crystal & symmetry & system & functional & remark & result \\
\hline
Co atom inserted into amorphous GeO₂ & - & charge +2, mean over cells & r2SCAN & not checked against measurements; a learned potential made the glass & barrier to migrate 10 Å from its lowest site 1.37 eV \\
hydroxylated (1̄11) surface of monoclinic HfO₂ with 2.3 terminal OH/nm² and 2.3 bridging OH/nm² & - & band of the bend of OH bonded to two Hf (the 4th highest in wavenumber of 4 such; one mode per cell) at the reacting site after the step O-H* + RuCp2 → O-Ru(C5H5)* + CpH, 1.3 nm² cell & r2SCAN+rVV10 & such values missed their lab check in r2SCAN+rVV10; the product may have lower forms & harmonic wavenumber 734 cm-1; harmonic wavenumber with D in place of H 544 cm-1 \\
alpha-quartz SiO2 & P3221 & Mg on Si's site next to interstitial Na, charge 0, spin 1/2, about C1 symmetry & HSE06 & - & net spin on all the Mg atoms -0.01 electrons; net spin on all the Na atoms 0.00 electrons; net spin on all the O atoms 1.01 electrons; net spin on all the Si atoms 0.00 electrons \\
hydroxyl-covered α-Al₂O₃(0001) bearing 5.1 bridging and 5.1 terminal OH per nm² & - & C atom (bonded to H, N and C; one of 2 alike) of intact adsorbed pyridine, coverage 0.73 per nm² & r2SCAN+rVV10 & a bond of the surface opens & bond length C-H 1.08 Å; bond length C-N 1.34 Å; bond length C-C 1.38 Å; height above the adsorbate-free surface's top heavy atom 0.7 Å \\
reaction Hf(MeCp)2(NH)* + H* → Hf(MeCp)(NH)* + MeCpH* on Hf/N-terminated HfN(100) & - & MeCpH: 1-methylcyclopentadiene & rev-vdW-DF2 & this method missed its lab check; an adsorbate's ring lies on the surface, and has nearly left its metal; the barrier may be far too high, as the path may not begin at the reactant's lowest pose; only an estimate, as no saddle converged & activation barrier from the separately adsorbed reactants 1.55 eV \\
reaction Ni(dmap)2* → Ni(CH3N(CH3)CH2C(CH3)O)(dmap)* + H* on Al/Ni-terminated NiAl(110) precovered with 1.2 dmap per nm² & - & 1.64 nm² cell, dmap: 1-dimethylamino-2-propoxide & optB88-vdW//rev-vdW-DF2 & the same calculation in rev-vdW-DF2 missed its lab check on clean surfaces' barriers; the layer has a lower arrangement that the search missed; the search may have missed a lower arrangement of the layer; any barrier to entering the layer is left out & energy of the transition state relative to the gas-phase reactant -0.60 eV \\
Mo1 Si2 & No. 139 & Nb_Si & optB86b-vdW on r2SCAN geometries & not checked against measurements; may not be converged with the cell's size & solution energy (against bulk Nb and bulk Si) 2.38 eV \\
GaN(10-10), with one F on each top Ga and one H on each top N, after replacing 6.1 N per nm² by 3 F each & - & 0.99 nm² cell & r2SCAN+rVV10 & - & mean Bader charge (added F bonded to 2 Ga) -0.76 e; mean F-Ga bond length (added F bonded to 2 Ga) 1.954 Å \\
a free-standing (011) film of 8 cation layers cut from polar orthorhombic (Pca21) ZrO2 & - & polar axis c, with 3 HCl taken up on each face per 38 Å² cell & r2SCAN+rVV10 & not checked against measurements; it may have no barrier to the lower form; only metastable & polar displacement in the film's middle as a share of the bulk's (along the bulk's direction) 47 %; polar displacement of the cations relative to the anions in the film's middle (in-plane magnitude) 0.137 Å; polar displacement of the cations relative to the anions in the film's middle (toward the positive face) 0.053 Å \\
F⁻ + CHF₂CFCHF₂⁺ ion-pair channel of gas-phase CHF₂CF₂CHF₂ under electron impact & - & parent molecule: 1,1,2,2,3,3-hexafluoropropane & CCSD(T)//ωB97X-D3(BJ) & not checked against measurements & thermochemical threshold energy at 0 K 11.11 eV \\
bare CoSi2(111), ending in a Si-Co-Si trilayer & - & ordered monolayer of the thiol C18H38S (R-SH → RS* + ½ H2, R = octadecyl), 4.1 molecules per nm², 2 per cell & BEEF-vdW on rev-vdW-DF2 geometries & this kind of calculation missed its lab check; such changes were mostly too negative & change in work function on coating -1.78 eV \\
structurally rearranged amorphous Si₃N₄ surface bearing NH₂ and NH groups & - & one impact of a neutral 25 eV He atom, incident along the normal, aimed at a point 0.1 Å from the highest Si atom, on a line that passes 0.60 Å from H 0.7 Å above the top and 0.66 Å from N at the top, slab at 0 K, depths below the host's highest atom, negative above it & r2SCAN molecular dynamics & one trajectory, not a mean; a learned potential made the glass & gain in potential energy (at 95.1 fs) 5.91 eV; gain in potential energy (at 256.8 fs) 4.09 eV \\
bare (110)-oriented RuAl surface & - & ordered monolayer of the phosphonic acid C12H11O3P (R-PO(OH)2 → RPO3H* + ½ H2, R = biphenyl-4-yl) & optB88-vdW on rev-vdW-DF2 geometries & this kind of calculation missed its lab check; r2SCAN+rVV10's magnetism here may be an artefact & packing density with the lowest energy per molecule (out of 3.19 and 3.99) 3.19 molecules/nm² \\
bond-breaking step MoBr₄* → MoBr₃* + bromine adatom on molybdenum (110) with a preadsorbed C₂H₅ density of 3.6 nm⁻² & - & 1.12 nm² cell & r2SCAN+rVV10//rev-vdW-DF2 & the same calculation in rev-vdW-DF2 missed its lab check on clean surfaces' barriers; the saddle has no imaginary mode on a rigid slab; an earlier saddle may be higher; further bonds break past the saddle & energy of the transition state relative to the gas-phase reactant -4.77 eV \\
bare 4H-polytype SiC(112̄0) & - & Hf atom (bonded to 4 N, and to C of the surface) of intact adsorbed Hf(NMe2)4, coverage 0.93 per nm² & r2SCAN ΔSCF on r2SCAN+rVV10 geometries & not checked against measurements; partly dissociated, with a bond stretched by over 18%; less sure, as electrons probably drifted into a level that the hole pulls down; less sure for a transition metal in a compound & core-level Hf 4f7/2 binding-energy shift (relative to Hf bonded to 4 N in gaseous Hf(NMe2)4) 2.10 eV; final-state (screening) part of the Hf 4f7/2 shift (relative to Hf bonded to 4 N in gaseous Hf(NMe2)4) -1.72 eV \\
diamond(111) with one H on each top C atom & - & etch step (*C)3CH + NF2(g) → (*C)3C• + NHF2(g) (NF2• taking H), 0.88 nm² cell & RPBE//r2SCAN+rVV10 & r2SCAN+rVV10 missed its lab check on barriers; a state is metallic, and so sensitive to the k-mesh; semilocal DFT tends to lower or remove radicals' barriers & activation barrier (from the adsorbed state) 1.09 eV; overall barrier (largest rise from any state to a later one, desorption included) 1.10 eV \\
CH₂OH adsorbed on CH₂CHCH₂-precovered Ir(211) with 1.8 CH₂CHCH₂ per nm² & - & 1.09 nm² cell & RPBE//rev-vdW-DF2 & the same calculation in rev-vdW-DF2 missed its lab check on clean surfaces & formation energy (against CH4(g), H2O(g) and H2(g)) 1.31 eV \\
bixbyite Y₂O₃ & - & vanadium on the yttrium site, in its lowest form at each charge & r2SCAN & its two charges lie on unlike sites or axes; not checked against measurements & transition level above valence band (+1/0) 2.22 eV; pressure coefficient of the transition level's height above the valence band (+1/0) 13 meV/GPa; pressure coefficient of the transition level's depth below the conduction band (+1/0) 14 meV/GPa \\
zinc-blende GaAs & No. 216 & S_As-Ga_As, charge 0, spin 1/2, about C1 symmetry, nucleus: Ga with 4 Ga at 2.37 to 2.52 Å, part of the defect and with the most spin & HSE06 & sensitive to the k-mesh; the isotropic part lacks core polarization & principal ⁶⁹Ga hyperfine value (smallest in size) 90.5 MHz; principal ⁶⁹Ga hyperfine value (middle in size) -143 MHz; principal ⁶⁹Ga hyperfine value (largest in size) -146 MHz \\
aqueous oxidation of the Si-H bond of Si(GeH₃)₃-H (a SiGe cluster model) by H₂O₂ with HF & - & 3 further explicit waters, etchant at 1 mol/L, its parts already together, one-step oxidation & LC-ωPBE-D3(BJ)/SMD//B3LYP-D4 & this method missed its lab check & Gibbs energy of the reactant complex relative to the separated reactants (25 °C) 17.0 kJ/mol; Gibbs energy of the transition state relative to the separated reactants (Si-O forms, H-O forms, Si-H breaks, O-O breaks and 4 H transfers, 25 °C) 164.6 kJ/mol; Gibbs energy of the product complex relative to the separated reactants (25 °C) -388.7 kJ/mol \\
the aqueous conversion of [Y(C2H4NO2)(OH)(H2O)5]⁺ (dodecahedral, singlet, ligand bound by 1 amine N and 1 carboxyl O) to [Y(C2H4NO2)(OH)(H2O)6]⁺ (square antiprismatic, singlet, ligand bound by 1 carboxyl O) & - & balanced by liquid water; ligand, in any protonation state: glycinate & r2SCAN-D4/SMD//B3LYP-D4 with no outer waters & not checked against measurements & standard Gibbs energy change at 25 °C 10.1 kJ/mol \\
BP & F-43m & cleavage on the (100) plane, cut between atomic planes 1.13 Å apart, with P outermost on one side and B on the other & r2SCAN & may depend on the slab's thickness; on a k-mesh that may miss the band edges & calculated band gap (rigidly separated, far apart) 0.00 eV \\
bare Ti(0001) surface & - & surface Ti atom (bonded to H and 9 Ti; 0.1 Å below the adsorbate-free surface's top heavy atom; one of 3 alike) beside reacted SiMe2(NMe2)2 (split into C4H10NSi (on Ti), 2 × H (on Ti) and C2H6N (on Ti)), coverage 0.84 per nm² & r2SCAN on r2SCAN+rVV10 geometries & other products may be lower & Bader charge of Ti (ground state) 0.14 e; Bader charge of Ti (with the core hole, counting its charge) -0.50 e; range of the initial-state Ti 2p3/2 shifts over the like atoms (highest less lowest) 0.23 eV \\
Ga1 In1 O4 Zn1 & No. 10 & Vac_Ga-Hf_In, with its cations ordered, on the In site with 6 O neighbours at a mean 2.19 Å, net spin 1 μB at charge +1 and 2 μB at charge 0, in a metastable form at charge +1 & r2SCAN & may be a broken-symmetry spin state; one charge is never the lowest (negative U); one charge would lose its carrier to a band; such energies were too low in their lab check & vertical emission energy if radiative (electron capture at charge +1) 1.58 eV; vertical photoionization energy (hole release from charge +1) 0.21 eV \\
RuO₄ adsorbed on freestanding monolayer h-BN & - & coverage 0.74 per nm², intact & r2SCAN+rVV10 & - & deformation energy of the surface 0.00 eV; deformation energy of the adsorbate 0.00 eV; interaction energy of the deformed adsorbate and surface -0.36 eV; nonlocal dispersion term of the adsorption energy -0.21 eV; zero-point energy change on adsorption 0.01 eV; highest harmonic wavenumber of the adsorbate 983 cm-1 \\
amorphous Ga-Zn-O with Ga:Zn = 1:5 & - & O atom (bonded to 1 Ga and 3 Zn; 3.14 Å from the defect) at an O vacancy holding two H (charge +2; as one H on metal and a hydroxyl; the missing O was bonded to 4 Zn; nearest metals Zn at 1.9 Å, Zn at 1.9 Å, Zn at 2.3 Å, Zn at 2.9 Å and Zn at 3.1 Å) & HSE06 on r2SCAN geometries & such values missed their lab check; a learned potential made the glass & quadrupole coupling C_Q of ¹⁷O -3.54 MHz \\
bare Si(100), with buckled dimers (p(2×2)) & - & N atom (bonded to 2 C and Zr, and to Si of the surface; one of 2 alike) of intact adsorbed Zr(NEtMe)4, coverage 0.42 per nm² & r2SCAN on r2SCAN+rVV10 geometries & partly dissociated, with a bond stretched by over 18% & Bader charge of N (ground state) -1.49 e; Bader charge of N (with the core hole, counting its charge) -1.32 e; adsorbate's gain of Bader electrons with the core hole (which overstates the charge transfer) 0.25 \\
β-Ga₂O₃ & No. 12 & F_O-Be_Ga, charge 0, on the Ga site with 4 O at 1.84 to 1.87 Å and the O site with 3 Ga at 1.84 to 1.94 Å, atom: O with 1 Be at 1.61 Å and 3 Ga at 2.03 to 2.07 Å, 1.6 Å from the defect & HSE06 ΔSCF on r2SCAN geometries & such values missed their lab check & core-level O 1s binding-energy shift (relative to the same site in the perfect crystal) -0.34 eV; core-level O 1s binding-energy shift (relative to the mean over O's sites in the perfect crystal) -0.24 eV \\
the reaction CH3CH2I* → C2H5* + I* on Ru(0001) precovered with 2.9 PF3 per nm² & - & 1.02 nm² cell & harmonic transition-state theory on RPBE//rev-vdW-DF2 & - & log10 of the forward rate constant in s⁻¹ (200 °C) 4.6; log10 of the forward rate constant in s⁻¹ (300 °C) 5.9; log10 of the forward rate constant in s⁻¹ (400 °C) 6.9; log10 of the backward rate constant in s⁻¹ (300 °C, per site at unit coverages) -4.3 \\
AlN(101̄0) (clean surface) & - & C atom (in C6H16NSi; bonded to H, 2 C and N; one of 2 alike) of reacted SiH3(NiPr2) (split into C6H16NSi (on Al and N) and H (on Al)), coverage 1.08 per nm² & HSE06 ΔSCF on r2SCAN+rVV10 geometries & its lab check passed, but had no case like this; other products may be lower & core-level C 1s binding energy (from the vacuum level of the adsorbate-free surface, calibrated to one measured line) 291.67 eV \\
NiSi2 & - & open step along [11-2] on the (111) surface, fluorite structure, unreconstructed, terrace ending in a whole Si-Ni-Si layer, one layer high, from the vicinal (375) surface with terraces 9.5 Å wide, lowest-energy edge termination in PBEsol at midway chemical potentials, whose least coordinated atom is Si with 5 neighbours, with 1 more Si atom per period than the crystal and its terraces would have & RPBE on rescaled PBEsol geometries & the same calculation in r2SCAN+rVV10 missed its lab check & step formation energy per period (chemical potentials midway between the pure elements' limits) 1048 meV; step formation energy per length (chemical potentials midway between the pure elements' limits) 156.3 meV/Å; step formation energy per period (Ni-rich, at pure Ni's chemical potential) 1282 meV; step formation energy per period (Si-rich, at pure Si's chemical potential) 814 meV \\
amorphous In-Ga-Zn oxide (In:Ga:Zn = 2:1:3) & - & O atom (neighbours Zn at 1.91 Å (which has 4 O), Ga at 1.91 Å (4 O), Zn at 1.96 Å (4 O), In at 2.26 Å (6 O); 2.78 Å from the defect) at an O vacancy (charge 0; the missing O was bonded to 2 In and 1 Zn; nearest metals In at 2.0 Å, Zn at 2.3 Å, In at 2.6 Å, Zn at 2.6 Å and In at 3.0 Å) & r2SCAN with a full core hole & such values missed their lab check; a learned potential made the glass; it may ionize in a larger cell & shift of the onset of the O K-edge absorption (relative to the same atom without the defect) -0.32 eV; shift of the centroid of the O K-edge absorption (relative to the same atom without the defect) -0.12 eV \\